Simulation summary

crystal  space group  functional  result
La-Au-Ga compound La₂AuGa₇  #99  r²SCAN  Ga 4s PDOS per atom integrated over occupied states 1.0; gallium 4s band centre (filled states only, Fermi level at zero) -6.85 eV; Ga 4p PDOS per atom integrated over occupied states 2.1; gallium 4p band centre (filled states only, Fermi level at zero) -3.69 eV
NaCa3OsO6  R-3c  r²SCAN  E_coh with spin-orbit coupling 5.39 eV/atom
cesium sodium lead bromide Cs₃Na₃PbBr₈  #166  r2SCAN+rVV10  first-neighbor distance r(Na–Br) 3.00 Å; first-neighbor distance r(Pb–Br) 3.04 Å; first-neighbor distance r(Cs–Br) 3.55 Å
Cs3Mn4P12O36  Cm  r2SCAN+U  first-neighbor distance r(P–O) 1.48 Å; first-neighbor distance r(Mn–O) 1.91 Å; first-neighbor distance r(Cs–O) 3.07 Å
zinc manganese fluoride ZnMnF₆  #148  r2SCAN+U  electron mass m* in the basal (ab) plane 3.8 m₀; me*[001] 2.2 m₀
tantalum platinum telluride Ta₂PtTe₆  #12  r2SCAN+rVV10  λ_dip (reflectance) 480 nm; reflectivity at the dip 33 %
Ag4Sn3Te8  R-3m  r2SCAN+rVV10  interband part of Im ε(ω) at a photon energy of 3 eV 14; interband part of Im ε(ω) at a photon energy of 5 eV 8.0
Ag5CuF8  Cm  r2SCAN+U  electric field gradient Vzz at Cu -19.3 ×10²¹ V/m²; EFG asymmetry parameter η at the Cu site 0.21; Cu quadrupolar coupling constant CQ (absolute value) 103 MHz; frequency of the uppermost Cu NQR line 51.8 MHz
titanium platinum silicide TiPt₇Si₂  #139  r²SCAN  interband part of Im ε(ω) at a photon energy of 3 eV 20; interband part of Im ε(ω) at a photon energy of 5 eV 7.8
yttrium gallium sulfide YGaS₃  #40  r2SCAN+rVV10  average electron effective mass 0.62 m₀
sodium samarium telluride NaSmTe₂  #166  r2SCAN+rVV10  electron mass m* in the basal (ab) plane 0.39 m₀; me*[001] 0.58 m₀
Gd(CO₃)F  #189  r²SCAN  saturation magnetic polarisation Js 1.21 T